- NaCl-type NdSb(100)/cubic AlSb(110) stack: r²SCAN+rVV10 with HSE06 band edges (remark: this method failed a lab check: a barrier's change between two metals on one substrate; 4f levels left out) electron barrier 0.655 eV, hole barrier 0.899 eV
- Ni2Ir [Cmcm]: r²SCAN net moment 0.65 μB per atom
- P21/m TaSe3(10-1) on R-3m RbLuO2(0001): r²SCAN+rVV10 shortest distance across 3.45 Å, interface dipole 3.65 eV
- AgTaO3/SrSnO3 on a (001) SrHf0.5Ge0.5O3 substrate: a dielectric-dependent hybrid + SOC (remark: this method failed a lab check: barrier for electrons) electron barrier from the first layer into the second 0.0539 eV
- GeH/SiH vdW heterojunction: r²SCAN+rVV10 with HSE06 band edges (remark: this method failed a lab check: barrier for holes) hole barrier from the lower sheet into the upper -0.445 eV
- La2AuZnGe2 [Pmm2]: r²SCAN shear modulus 50 GPa, Young's modulus 124 GPa
- α-Ga4GeO8 [C2/m]: HSE06 least vertical distance from the electrons' band to the next, near its edge, in HSE06, up to 5 eV 2.79 eV
- face-centered cubic Ag(111)/cubic GaAs(111)B interface, coincidence cell 3: r²SCAN+rVV10 shortest distance across 2.50 Å, interface dipole 0.0253 eV